Computed values

thermal ALD of MoSi2 on Si-terminated hexagonal MoSi2(10-11) from Mo((CH3)3CN)2(N(CH3)2)2, then SiH2I2, doses: 10 Pa for 2 s then 100 Pa for 10 s, with 5 s purges
functional: a mean-field microkinetic model on r2SCAN+rVV10//rev-vdW-DF2 (worse than guessing on published processes)
remark: this model missed its lab check; growth from the precursor alone may be false; the model has no sink for the precursor's carbon, so any that stays limits growth; saturation is unsure, as dense layers rebuild the surface; no growth of MoSi2, with solid C favoured; that may be false, as this functional puts deposition too far uphill
net per-cycle Mo growth at 200 °C: 0.021 atoms/nm²
net per-cycle Si growth at 200 °C: 0.018 atoms/nm²

amorphous oxide of Ga and Zn in the atomic ratio 5:1, O atom (bonded to 3 Ga; to 4 Ga without the defect; 3.52 Å from the defect) at an O vacancy holding two H (charge +2; as one H on metal and a hydroxyl; the missing O was bonded to 3 Ga; nearest metals Ga at 1.6 Å, Ga at 2.6 Å, Ga at 3.0 Å, Ga at 3.3 Å and Ga at 3.3 Å)
functional: r²SCAN
remark: such values missed their lab check; a learned potential made the glass
¹⁷O quadrupole coupling C_Q (eQV_zz/h): 4.34 MHz
electric-field-gradient (EFG) asymmetry η: 0.68

Rh/1T-ZrS2 monolayer (single adatom)
functional: HSE06+D3(BJ)//r2SCAN+rVV10
remark: the same calculation in r2SCAN+rVV10 missed its lab check on metal adatoms
Ead, free-atom reference (negative for exothermic adsorption): -4.239 eV

BP/WSSe heterobilayer (BP above, WSSe ordered Se–W–S bottom to top) in the AbA Ca stacking, sites lettered from the bottom, anions in capitals, strained to a common lattice
functional: optB86b-vdW
remark: not checked against measurements
calculated energy band gap: 0.98 eV

reaction 3 Rh(Me-amd)(CO)2(g) + 2 Si2H6(g) → Rh3Si4(s) + 3 CH3NCCH2(g) + 3 HCN(g) + 6 CO(g) + 21/2 H2(g), Me-amd: N,N'-dimethylacetamidinate
functional: RPBE//rev-vdW-DF2
remark: this method missed its lab check, putting depositions too far uphill
electronic energy change of the reaction, ΔE: 7.52 eV
reaction Gibbs energy at 200 °C with all gaseous species at partial pressures of 1 bar: -5.31 eV
reaction Gibbs energy at 300 °C with all gaseous species at partial pressures of 1 bar: -7.57 eV
reaction Gibbs energy at 400 °C with all gaseous species at partial pressures of 1 bar: -9.85 eV

BAs [F-43m], in biaxial tension in (111), equal strains in the plane, free along its normal
functional: r²SCAN
volumetric strain under a biaxial strain of 12%: 23.0 %
volumetric strain under a biaxial strain of 14%: 27.1 %
volumetric strain under a biaxial strain of 16%: 31.3 %
volumetric strain under a biaxial strain of 18%: 35.5 %
volumetric strain under a biaxial strain of 20%: 39.7 %
volumetric strain under a biaxial strain of 22%: 43.9 %

amorphous In-Ga-Zn oxide (In:Ga:Zn = 1:4:1), O atom (bonded to 3 Ga; 3.46 Å from the defect) at an O vacancy holding two H (charge +2; as one H on metal and a hydroxyl; the missing O was bonded to 2 Ga and 1 Zn; nearest metals Ga at 1.8 Å, Ga at 1.9 Å, Zn at 2.6 Å, Ga at 2.9 Å and Ga at 3.7 Å)
functional: HSE06 on r2SCAN geometries
remark: such values missed their lab check; a learned potential made the glass
¹⁷O quadrupole coupling C_Q (eQV_zz/h): 6.22 MHz

(101) surface of α-cristobalite SiO2 with a single-silanol density of 4.9 nm⁻², Si atom (in H5O3Si2; bonded to H, O and Si, and to O of the surface) of the adsorbed product of the step O-SiH2(SiH3)* + O3 → O-SiH(SiH3)(OOOH)* (earlier: Si3H8 binds at O-H and loses SiH3 as SiH4), coverage 0.61 per nm²
functional: r2SCAN on r2SCAN+rVV10 geometries
remark: the product may have lower forms
ground-state Bader charge of Si: 2.10 e
q_Bader(Si) with the core hole (hole charge included): 1.74 e
Bader electrons gained by the adsorbate upon core-hole creation (overestimates the charge transfer): 0.22

one C atom on suspended graphene with a hexavacancy whose 6 rim carbons are each passivated by one H
functional: HSE06-D3(BJ) on r2SCAN+rVV10 geometries
remark: r2SCAN+rVV10 missed the one such barrier measured; changing places with one of the sheet's atoms may be far easier; partly strain, at r2SCAN+rVV10's lattice constant
ΔE from the free atom to the saddle point for through-sheet diffusion: -1.70 eV
TS energy for passing through the layer relative to the pristine-layer adatom: -0.74 eV

H in an interstitial position in amorphous In-Ga-Sn-Zn oxide (In:Ga:Sn:Zn = 2:1:1:2), mean over 3 sites with 1 Ga around the site
functional: HSE06
remark: a learned potential made the glass; probably too shallow; leaves out levels buried in the valence band
occupied Kohn-Sham level of H relative to the CBM, charge state -1: -2.01 eV

amorphous SiC:H with a hydrogen content of 42 at.% (simulation cell Si40C44H60), reaction Si-Si + H2S → Si-SH + H-Si of one molecule with one Si-Si bond, at the bond with the lowest transition state found
functional: r2SCAN+rVV10
remark: barely checked against measurements; the glass is a bond-switching model; probably about 0.2 eV too low, to judge by coupled cluster on molecules
ETS − E(lowest state of the molecule beside the bond): 1.18 eV

hydroxylated bixbyite Y2O3(111) surface with 3.1 bridging OH groups per nm², C atom (in CH3O3S; bonded to 3 H and S) of the adsorbed product of the step OH* + MeSO3H → O3SMe* + H2O, coverage 0.52 per nm²
functional: HSE06 ΔSCF on r2SCAN+rVV10 geometries
remark: not checked against measurements; the product may have lower forms
EB(C 1s) − EB(C 1s, C bonded to 3 H and S in gas-phase MeSO3H): -1.34 eV

hydroxylated α-Al2O3(0001) surface with 15.3 bridging OH groups per nm², band of the C-C stretch of CH2 bonded to C and Ru (mixed with the C-C stretch of CH3 bonded to C; the lower in wavenumber of 2 such; one mode per cell) at the reacting site after the step Ru(dmbd)(CO)3 → Ru(dmbd)(CO)2* + CO (dmbd = 2,3-dimethylbutadiene), 1.4 nm² cell
functional: PBEsol
remark: such values missed their lab check in r2SCAN+rVV10; the product may have lower forms
ω_harm: 1264 cm-1

4H-SiC [P63mc], F on C's site next to a vacancy of C, on the quasi-cubic site of C and the quasi-cubic site of C, net spin 1 μB at charge +2 and 0 μB at charge +1, in a metastable form at charge +1
functional: r²SCAN
remark: such barriers missed their lab check, and real ones can be far lower
Marcus electron-capture barrier, q = +2: 0.73 eV
ΔEb for hole capture, q = +1 (classical, from potential energy curves along the configuration coordinate): 0.23 eV
Marcus barrier for valence-band hole capture by the +1 charge state: 0.13 eV

atomic H adsorbed on Si-terminated C54-TiSi2(111) precovered with 5.9 I per nm², 1.36 nm² cell
functional: RPBE//rev-vdW-DF2
remark: the same calculation in rev-vdW-DF2 missed its lab check on clean surfaces; the surface itself rearranges; the layer has a lower arrangement that the search missed
formation energy relative to H2(g): 0.22 eV
change in E_ads with respect to the pristine surface (positive = less strongly bound): 0.35 eV

NH2/NH-terminated β-Si3N4(0001) (6.0 NH2 nm⁻², 6.0 NH nm⁻²), band of the symmetric N-H stretch of weakly hydrogen-bonded NH2 bonded to Si (2 modes per cell) at the reacting site after the step N-MoF5* + NH3 → N-MoF4(NH2)* + HF (earlier: MoF6 binds at N-H and loses F as HF; one surface proton had also moved), 1.5 nm² cell
functional: r2SCAN+rVV10
remark: not checked against measurements; the product may have lower forms
out-of-plane IR intensity per cell: 7.8 km/mol

InAlP2 [P-4m2], H on P's site
functional: HSE06
remark: a charge may not be stable
lowest stable defect charge state: -2 e

the reaction cyclo[CCHCHCHCH]* → cyclo[CCCHCHCH]* + H* on Rh(100)
functional: rev-vdW-DF2
length of the breaking C-H bond in the transition state: 1.64 angstrom
imaginary frequency of the transition state (magnitude, rigid slab): 757 cm-1
net Bader charge of the adsorbate at the transition state: -0.37 e
ZPVE correction to the forward barrier height: -0.13 eV

α-GaN, nearest-neighbor Si_Ga–Fe_Ga pair, charge 0, C1 symmetry, local vibrational mode: the 7th highest of 8, in a phonon gap
functional: r²SCAN
fractional contribution of the defect's silicon atom to the kinetic energy of the mode: 0.42
kinetic energy distribution (KED) fraction for the most strongly contributing of 3 N atoms located 1.79 Å from the defect Si: 0.12
fractional contribution to the mode's kinetic energy from the 2nd largest contributor of 3 nitrogen atoms 1.79 Å from the defect's silicon: 0.08
mode kinetic energy fraction on N at 1.79 Å from the defect Si atom (3rd highest value among 3 such neighbors): 0.04
squared amplitude of the normalised mass-weighted eigenvector on one N atom at a distance of 1.74 Å from the defect Si: 0.04
polar angle θ of the displacement relative to c (defect Si): 24 deg

wurtzite AlN [P63mc], Y on Al's site next to a vacancy of Al, charge 0, spin 3/2, about Cs symmetry
functional: PBEsol on HSE06 geometries
total aluminum spin population: 0.07 electrons
total nitrogen spin population: 2.93 electrons
total yttrium spin population: 0.01 electrons

surface reaction Mo(NH3)Br(ads) → MoBr(ads) + NH3(ads) on Mo/N-terminated β-Mo2N(001)
functional: harmonic transition-state theory on optB88-vdW//rev-vdW-DF2
remark: the same calculation in rev-vdW-DF2 missed its lab check on barriers; the program warned about an electronic state
log10(k_rev/s⁻¹) at 300 °C, per site at unit coverages: 7.2

system of one Si atom and an unsupported 1H-WS2 monolayer with one vacant S site in its upper face
functional: transition-state theory on RPBE-D3(0) on r2SCAN+rVV10 geometries
remark: not checked against measurements; bonds of the sheet break open; the atom probably desorbs more easily than it passes; assumes that the spin changes freely; rough, by a factor of ten or more; no tunnelling
log10 of the barrier-crossing rate through the sheet in s⁻¹, guest landed from above, 25 °C: -61.2
log10 of the barrier-crossing rate through the sheet in s⁻¹, guest landed from above, 400 °C: -20.1

zinc-blende AlAs [F-43m], B on As's site, neutral, 2 unpaired electrons, 1e20 defects/cm³
functional: PBEsol (partly with r2SCAN force constants) + T-matrix and Boltzmann transport
remark: the same calculation in r2SCAN missed its lab check; leaves out scattering by the defect's spin or reorientation; rough, as its electronic state depends on the k-points; sensitive to a small gap between the defect's levels
average inverse relaxation time for phonon-defect scattering at 0.5 THz (mass term only): 0.014 ns⁻¹
average inverse relaxation time for phonon-defect scattering at 1 THz (mass term only): 0.23 ns⁻¹
average inverse relaxation time for phonon-defect scattering at 1.5 THz (mass term only): 1.2 ns⁻¹
average inverse relaxation time for phonon-defect scattering at 2 THz (mass term only): 4.7 ns⁻¹
average inverse relaxation time for phonon-defect scattering at 3 THz (mass term only): 38 ns⁻¹
average inverse relaxation time for phonon-defect scattering at 4 THz (mass term only): 85 ns⁻¹

HO2⁻-mediated oxidation of the Si-Si bond of SiF3-Si(SiH3)(GeH3)2 (cluster model for SiGe) in water, 3 further explicit waters, etchant at 1 mol/L, multistep oxidation
functional: PBE0-D3(BJ)/SMD//B3LYP-D4
remark: this method missed its lab check
Gibbs energy change ΔG for forming the prereaction complex from the separated reactants at 25 °C: 23.9 kJ mol⁻¹
Gibbs free energy of the intermediate (adduct) relative to the separated reactants at 25 °C: -51.3 kJ mol⁻¹
TS2 free energy relative to the sum of the isolated reactants (Si-O forms as Si-Si and O-O break with H transfer, T = 25 °C): -28.0 kJ mol⁻¹
Gibbs free energy of the product complex relative to the separated reactants at 25 °C: -545.1 kJ mol⁻¹

Si dangling bond (backed by two N and one O) with added O near the interface of Si2N2O on Si(001), 3.4 Å into the amorphous Si2N2O from interface 2
functional: HSE06
remark: one site in one model; the site was built around H, so may be tight; a lower structure may be missing; the passivant also bonds to other atoms; not checked against measurements
energy of passivation with O2 molecules as the source or sink of atoms (EF midway between the Si VBM and CBM, negative if exothermic): -2.93 eV
ΔE_pass for H2O → H2 passivation (exothermic < 0), EF at midgap of Si: -0.32 eV

Nb_6 on clean TaC(100), lowest heaped or upright form
functional: r2SCAN+rVV10
minimum Nb-Nb interatomic distance in the cluster: 2.47 angstrom
closest contact with a surface C atom: 2.05 angstrom
cluster net charge from Bader analysis: 1.79 e
total Hirshfeld spin moment of the cluster: 0.7 Bohr magnetons
E_adh, frozen free-cluster reference (positive = bound): 19.61 eV

N-on-O substitutional defect near the amorphous Al2O3/amorphous InGaZnO4 heterointerface, 5.2 Å into the amorphous Al2O3 from interface 2, at a site bonded to 3 Al
functional: HSE06
remark: one site in one model; includes a wider rearrangement of the stack; not converged with the cell's size; this method missed its lab check
effective correlation energy U_eff at charge state +1: 0.04 eV
effective correlation energy U_eff at charge state 0: 0.37 eV

parallel bilayer of GaSe-type AlS on GaS in AbbA BccB stacking, sites lettered from the bottom, anions in capitals, strained to a common lattice
functional: r2SCAN+rVV10
remark: not checked against measurements
highest valence-band energy minus the top-side vacuum energy, at 0.20 of the way from the Γ point to the K point: -6.200 eV
projected weight of the highest-energy valence band state on layer 1 from the bottom: 54 %
projected weight of the highest-energy valence band state on layer 2 from the bottom: 46 %
EC(M) − E_vac,top: -4.064 eV
proportion of the conduction-band-edge state localised in layer 1 from the bottom: 6 %
proportion of the conduction-band-edge state localised in layer 2 from the bottom: 94 %

wurtzite ZnO [P63mc], interstitial Na, charge +1, no free-carrier scattering, 1e20 defects/cm³, averaged over directions
functional: HSE06 (partly with r2SCAN force constants) + T-matrix and Boltzmann transport
remark: the same calculation in r2SCAN missed its lab check on dopants that give free carriers; the defect's scattering is probably a little low
lattice thermal conductivity at 300 K with defect scattering from force-constant changes only (defect mass neglected): 39.5 W/(m K)

parallel bilayer of MgCl2 on PtS2 in AbC CaB stacking, sites lettered from the bottom, anions in capitals, strained to a common lattice
functional: LDA
remark: not checked against measurements
energy difference ΔE from the AbC AbC configuration: 46.28 meV per unit cell
interlayer spacing d (between the facing atomic planes): 3.614 angstrom
dipole potential step (upper vacuum relative to lower vacuum): 73.1 mV

bare p(2×2)-reconstructed Si0.5Ge0.5(100) with buckled dimers, etch step CH3F(g) → CH3 (on 1 Ge) + F (on 1 Si) (CH3F breaking its C-F bond), 1.22 nm² cell
functional: r2SCAN+rVV10
remark: its k-points omit Γ, so the gap may be too wide; one random arrangement of the alloy
highest occupied orbital energy of the initial slab on the absolute vacuum scale: -5.29 eV
vacuum-referenced lowest unoccupied eigenvalue of the slab prior to the step: -4.72 eV

amorphous In-Ga oxide (In:Ga = 2:1), Ga atom (bonded to 6 O; 2.67 Å from the defect) at interstitial H (charge -1; as a hydroxyl; nearest metals In at 2.5 Å, Ga at 2.7 Å, In at 2.8 Å, In at 2.8 Å and Ga at 2.9 Å)
functional: HSE06 on r2SCAN geometries
remark: such values missed their lab check; a learned potential made the glass; it may ionize in a larger cell; metals trap two of the electrons, and in HSE06 such forms are almost never as stable as charge +1; includes a lasting rearrangement of the glass
gallium-71 quadrupolar coupling C_Q: 21.3 MHz